DFT results

a-InGaZnO₄, Zn atom (neighbours O at 1.89, 2.01 and 2.10 Å; H at 1.66 Å; nearest metal Ga at 3.02 Å; 1.66 Å from the defect) at an O vacancy holding one H (charge -1; as H on metal; the missing O was bonded to 1 Ga and 2 Zn; nearest metals Ga at 1.8 Å, Zn at 2.1 Å, In at 2.5 Å, Zn at 3.0 Å and Zn at 3.4 Å)
functional: HSE06 on r2SCAN geometries
remark: such values missed their lab check; a learned potential made the glass; metals trap two of the electrons, and in HSE06 such forms are almost never as stable as charge +1; includes a lasting rearrangement of the glass
⁶⁷Zn quadrupole coupling constant (C_Q): -23.1 MHz
electric-field-gradient (EFG) asymmetry η: 0.68

Al3 Zr1 (103) surface (space group I4/mmm, No. 139), outer planes as cut: Zr/Al/Al/Al at depths of 0.0/0.4/0.8/1.2 Å, axes: 4.0 × 4.0 × 17.3 Å
functional: RPBE//rev-vdW-DF2
remark: not checked against measurements
workfunction: 3.46 eV
observed: Al3 Zr1 (phase not stated): work function = 3.31 eV (1400 K, approximate)

bare RuAl(110), Ti atom (bonded to 4 O, and to Ru of the surface) of intact adsorbed Ti(OMe)4, coverage 1.00 per nm²
functional: PBEsol ΔSCF on r2SCAN+rVV10 geometries
remark: its lab check passed, but had no case like this; its calibration, in a metal, may not carry over; less sure for a transition metal in a compound
binding energy E_b of the titanium 2p3/2 level with respect to the Fermi energy after calibration to one experimental line: 455.07 eV

hydroxylated monoclinic HfO2(-111), with 2.3 terminal OH and 2.3 bridging OH per nm², C atom (bonded to 2 H, C and Si) of intact adsorbed (3-aminopropyl)triethoxysilane, coverage 0.76 per nm²
functional: HSE06 ΔSCF on r2SCAN+rVV10 geometries
remark: its lab check passed, but had no case like this; partly dissociated, with a bond stretched by over 18%; a bond of the surface opens
C 1s core-level binding energy (CLBE, from the surface's pre-adsorption vacuum level, aligned to one measured peak): 288.76 eV

bare Pt(111), reaction Ru(tmm)(CO)3 → Ru(tmm)(CO)2* + CO* (Ru(tmm)(CO)3 = tricarbonyl(trimethylenemethane)ruthenium) at a full inhibitor layer of acetylacetone (enol) (bound by Hacac → C5H7O2* + ½ H2; 2.4 per nm²), 1.67 nm² cell
functional: optB88-vdW//r2SCAN+rVV10
remark: not checked against measurements
adsorbed-product state energy with respect to the isolated reactants: -0.64 eV

monoclinic ZrO₂, Re incorporated on the Zr sublattice (Re_Zr), total spin moment of 2 μB in the +1 charge state and 3 μB in the 0 charge state
functional: r2SCAN
remark: a lower electronic state was found; the host also self-traps holes; from an extrapolated curve; such barriers missed their lab check, and real ones can be far lower
ΔE_b for hole capture, q = 0 (classical, from potential energy curves along the configuration coordinate): 0.38 eV

Si₄O₅N₂ (amorphous), one triplet O2 molecule, most stable site in a single supercell, center 2.97 Å from the nearest unperturbed host atom, shortest guest–host distance d(O–O) = 2.94 Å, static
functional: r2SCAN+rVV10
remark: a learned potential made the glass; the search can miss sites where the gas takes an electron or reacts
net Bader charge on the molecule: -0.02 e
fraction of the gas-phase spin moment remaining localized on the molecule: 0.99
molecular bond length: 1.225 Å
maximum host-atom displacement: 0.02 Å
E_strain (glass): 0.00 eV

O_i in a-In-Ga-Zn-O (In:Ga:Zn = 3:2:1), charge 0, as a peroxide ion, with O bonded to In at 2.13 Å, In at 2.27 Å, and O bonded to In at 2.23 Å, In at 2.25 Å, In at 2.34 Å
functional: r2SCAN
remark: a learned potential made the glass
d_O–O: 1.505 Å
highest harmonic wavenumber of the defect with the host atoms frozen: 869 cm^-1
average partial charge of that oxygen from Bader analysis: -0.72 e

gas-phase reaction CuCp2 + H2O → CuCp(OH) + CpH
functional: transition-state theory on ωB97M-V//PBE0-D3(BJ)
remark: not checked against measurements; the saddle lies below the separated products; the barrier from the reactants' complex may be much higher
log10 of the pseudo-first-order rate coefficient (s⁻¹) at 200 °C under 100 Pa of the co-reactant: -3.1
log10 of the pseudo-first-order rate coefficient (s⁻¹) at 300 °C under 100 Pa of the co-reactant: -2.1
log10 of the pseudo-first-order rate coefficient (s⁻¹) at 400 °C under 100 Pa of the co-reactant: -1.5

gas-phase reaction SnCl4 + NH3 → SnCl3(NH2) + HCl
functional: PBE0-D3(BJ)
remark: not checked against measurements
enthalpy of reaction at 298 K: 68.6 kJ/mol
reaction entropy at 298 K and 1 bar: 23 J/(mol K)

zinc-blende SiGe (space group F-43m), Ga on Si's site next to interstitial H, an ordered alloy, charge 0, Cs symmetry, local vibrational mode: the highest of 4 found about its light atoms, mainly a stretch of Ge-H
functional: HSE06 at r2SCAN's lattice
remark: rough, as the stretch pulls hard on its neighbours
vibrational wavenumber in the harmonic approximation using a cell with 64 sites and a single k point: 2047 cm^-1

gas-phase dissociative ionization e⁻ + Hf(OtBu)3 → Hf(OtBu)2 + OtBu⁺ (rearranged) + 2 e⁻
functional: r2SCAN-D4//ωB97X-D3(BJ)
remark: not checked against measurements
minimum energy thermochemically required for the reaction at 0 K: 11.22 eV

GaAs (F-43m) with S on 6.25% of the As sites (1.4×10²¹ cm⁻³), periodic array of neutral dopants, at the undoped r2SCAN lattice, no spin-orbit coupling
functional: LAK on r2SCAN geometries
remark: the same calculation in HSE06 missed its lab check
calculated band-gap change ΔE_g for jellium electron doping of the pure host to the same carrier concentration: -0.011 eV

wurtzite Ga₀.₇₅Sc₀.₂₅N with 12.5% Lu on the cation sublattice, fully relaxed Ga₃₀Sc₁₂Lu₆N₄₈ supercell, one special quasi-random structure
functional: r2SCAN
remark: not checked against measurements
open-circuit longitudinal sound velocity along the c axis: 6.28 km/s

LiNbO3 (space group R3c), LiNbO3-type structure, in biaxial tension in (10-10), equal strains in the plane, free along its normal
functional: r2SCAN
out-of-plane strain at 0.8% biaxial strain: -0.5 %
out-of-plane strain at 2% biaxial strain: -1.2 %
out-of-plane strain at 4% biaxial strain: -2.1 %
out-of-plane strain at 5% biaxial strain: -2.4 %
out-of-plane strain at 6% biaxial strain: -2.7 %
out-of-plane strain at 6.4% biaxial strain: -2.8 %

surface step RhCl(PF₃)₂* + B* → Rh(PF₃)₂* + BCl* on the (211) face of rhodium
functional: harmonic transition-state theory on optB88-vdW//rev-vdW-DF2
remark: the same calculation in rev-vdW-DF2 missed its lab check on barriers; the barrier may be far too high, as the path may not begin at the reactant's lowest pose; the path may not begin at the reactant's pose
log10(k_rev/s⁻¹) at 300 °C, per site at unit coverages: -0.1

an isolated pair of neutral V and Rh atoms, lowest electronic state found, head-on collision, by centre-of-mass energy
functional: scalar-relativistic MP2
remark: not checked against measurements
distance of closest approach at 30 eV: 1.207 Å
distance of closest approach at 100 eV: 1.001 Å
distance of closest approach at 300 eV: 0.799 Å
distance of closest approach at 3000 eV: 0.4114 Å

a C dangling bond (backed by three Si) near the interface of SiO2 on the polar faces of 4H-SiC (model 2), 0.8 Å into the 4H-SiC from interface 2, the C face, (000-1), of 4H-SiC against SiO2, total charge 0, reaction: C• + H2 → C-H + H
functional: r2SCAN+rVV10
remark: one path at one site in one model; the same calculation in HSE06 missed its lab check
energy of the initial state with respect to the neutral dangling bond plus free H₂: -0.06 eV
energy at the top of the minimum-energy path relative to the unreacted neutral dangling bond and isolated H₂: 0.36 eV
final-state energy, E_FS, with the bare neutral dangling bond and H₂ in the gas phase as the energy zero: 0.01 eV
reaction energy at infinite separation of reactants and products: 0.17 eV

β-Ga₂O₃ (C2/m) with 2.78% I occupancy of the O sublattice (N_I = 1.6×10²¹ cm⁻³), periodic array of neutral dopants, site beside 3 Ga (1 of them tetrahedral), at the undoped r2SCAN lattice
functional: r2SCAN
remark: not checked against measurements; forms that distort the whole host were lower
SOC-induced change in E_F − E_CBM (undoped host, rigid-band approximation, same electron concentration): 0.000 eV

InGaZnO4 (R3m) with Nb on 25% of the In sites (3.1×10²¹ cm⁻³), crystal with Ga and Zn in separate layers, periodic array of neutral dopants, at the undoped r2SCAN lattice, site symmetry 3m, no spin-orbit coupling
functional: TASK on r2SCAN geometries
remark: the same calculation in HSE06 missed its lab check; another form is close in energy, and other methods may prefer it; dopant states pin the Fermi level, so the carrier count is an estimate
BM shift (undoped host, RBA, same electron density n): 0.922 eV
optical effective mass of the undoped host in the rigid-band approximation at the same electron concentration: 0.402 mₑ
unscreened free-carrier plasma energy from rigid filling of the undoped host's conduction bands to the same electron concentration: 1.62 eV

a-SiO₂ (4.1 OH/nm²), reaction [C4H9O3P]H* + MoF6 → [C4H9O3P]MoF5* + HF at a full inhibitor layer of butylphosphonic acid (bound by BuPO3H2 + OH* → PC4H10O3* + H2O; 3.4 per nm²), cell footprint 1.45 nm²
functional: r2SCAN+rVV10
remark: not checked against measurements; from a constrained structure, not a true saddle; one patch of a glass that a learned potential made; the products lie above the transition state; the slab has a lower form; the top may be a constrained point on the way into the layer
transition-state energy relative to the separated reactants: 0.03 eV

aqueous species Ru(C₂H₈N₂)(H₂O)₄²⁺, octahedral, singlet, ligand bound by 2 amine N; ligand, in any protonation state: ethylenediamine
functional: ωB97M-V/SMD//B3LYP-D4 with no outer waters
Ru–N(amine) Wiberg bond index: 0.44
lowest Ru–OH2 Wiberg bond index: 0.24
greatest Ru–O_w Wiberg index among the water ligands: 0.28

amorphous ZrO2 on amorphous Al2O3, Zr atom (bonded to 5 O at 2.05 to 2.42 Å; 2.4 Å from the defect's centre; 2.0 Å into the amorphous ZrO2 from the interface) at an O vacancy (charge +1; spin moment 1 μB; 3.1 Å into the amorphous ZrO2 from the interface) in a stack
functional: PBEsol ΔSCF on HSE06 geometries
remark: atoms' shifts narrowly missed their lab check; one small model of the interface; the mean of any spin-split line; includes a wider rearrangement of the stack
Zr 3d BE shift (reference: mean peak position inside the amorphous ZrO₂, defect absent): -0.41 eV

decomposition of surface-bound CHCC to surface-bound CCC and hydrogen adatom on Ru(10-15)
functional: RPBE//rev-vdW-DF2
remark: not checked against measurements
energy of reaction with all species adsorbed separately: 0.42 eV

bare Mo(110), reaction Mo(cht)(CO)3 → Mo(cht)(CO)2* + CO* (Mo(cht)(CO)3 = tricarbonyl(cycloheptatriene)molybdenum) at a full inhibitor layer of aniline (bound by aniline → C6H6N* + ½ H2; 2.6 per nm²), 1.54 nm² cell, gas at 10 Pa
functional: transition-state theory on optB88-vdW//r2SCAN+rVV10
remark: not checked against measurements; a higher saddle may lie on the way; from a constrained structure, not a true saddle; with estimated vibrations
log10 of the reverse rate constant in s⁻¹ at 250 °C: -2.2
lg of the reactive collision probability at the surface at 250 °C: -20.1

polar o-ZrO₂ with 3.12% of the cations replaced by Ca and 1.56% of the O sites left vacant as compensation, (001) film, ε_xx = ε_yy = 0%, single SQS cell (Zr₃₁CaO₆₃)
functional: PBEsol
remark: not checked against measurements
average clamped static dielectric constant: 26.3
clamped out-of-plane dielectric constant of the film (static): 28.4
⟨ε_∞⟩: 5.44
ε_a at fixed strain (static, long axis): 22.5
strain-clamped static dielectric constant ε_bb: 28.1
κ along the polar axis c (static, fixed strain): 28.4

Ag1 Al1 Li2 (space group F-43m, No. 216), (111) surface orientation, [10-1] transport direction, no grain boundaries, purely diffuse surface scattering
functional: r2SCAN + a Boltzmann size-effect model
remark: not checked against measurements; its bulk resistivity comes from a calculation that missed its lab check
295 K resistivity of a square nanowire, 5 nm × 5 nm cross-section: 25.2 μΩ·cm
295 K resistivity of a square nanowire, 10 nm × 10 nm cross-section: 15.7 μΩ·cm
295 K resistivity of a square nanowire, 20 nm × 20 nm cross-section: 11.0 μΩ·cm

the aqueous cleavage of the P-O bond of PO(OH)2-OSi(OH)3 (a cluster model of phosphosilicate glass) by OH⁻, 3 further explicit waters, etchant at 1 mol/L, direct path with no adduct
functional: LC-ωPBE-D3(BJ)/SMD//B3LYP-D4
remark: this method missed its lab check; the change with temperature is unreliable
log10 of the per-bond transition state theory rate in s⁻¹ at 80 °C in 1 M etchant: -7.5

free-standing single layer of GaTe with one Ga atom missing
functional: HSE06
remark: such values missed their lab check
E(0/1+) - E_VBM: 0.12 eV
E_CBM - E(0/1+): 2.05 eV
position of the +1/0 defect transition level relative to E_vac: -5.61 eV
E(1-/0) - E_VBM: 0.73 eV
E_CBM - E(1-/0): 1.44 eV
position of the 0/-1 defect transition level relative to E_vac: -5.00 eV

Y/Ta co-substituted Pca2₁ ZrO₂ (Y on 12.5% of cation sites, Ta on 12.5% of cation sites), zero stress, single Zr₂₄Y₄Ta₄O₆₄ SQS, homogeneous polarization switching via Pbcm, O ions crossing the cation planes
functional: r2SCAN+rVV10
volume per cation at the transition state: 33.41 Å³
calculated band-gap energy (at the transition state): 3.99 eV

the gas-phase reaction AuMe3(PMe3) → AuMe2(PMe3) + Me
functional: a collision-limit estimate on ωB97M(2)//PBE0-D3(BJ)
remark: not checked against measurements
upper-bound log10 k(p→∞) at 200 °C, with k in s⁻¹: -8.3
upper-bound log10 k(p→∞) at 300 °C, with k in s⁻¹: -3.5
upper-bound log10 k(p→∞) at 400 °C, with k in s⁻¹: -0.1

bare (110) face of NiAl, C atom (bonded to 3 H and Si; one of 3 alike) of intact adsorbed SiMe3(OMe), 1.08 nm⁻² coverage
functional: RPBE ΔSCF on r2SCAN+rVV10 geometries
remark: its lab check passed, but had no case like this; the hole is probably overscreened in this small cell
binding energy E_b of the carbon 1s level with respect to the Fermi energy after calibration to one experimental line: 284.80 eV